Calculated properties

compound, case, theory, remark, quadrupole coupling C_Q of ⁶⁷Zn [MHz]
amorphous indium zinc oxide with an atomic In:Zn ratio of 1:2, "Zn atom (bonded to 4 O at 1.94 to 2.00 Å), melt-quench model no. 3, without defects", LAK on r2SCAN geometries, such values missed their lab check; a learned potential made the glass, -6.2